Calculations on Rb3KI4 (Cmmm) with r2SCAN meta-GGA yield a minimum optical phonon frequency ω_min at the Γ point (imaginary modes negative) of 25.87 1/cm, an average high-frequency dielectric constant of 2.663 and a polarization-averaged long-wavelength refractive index of 1.632.
Calculations on trigonal InVTiC (P3̄m1) with PET-OMAD-S (machine-learned potential) yield a minimum optical phonon frequency ω_min at the Γ point (imaginary modes negative) of 66.37 1/cm.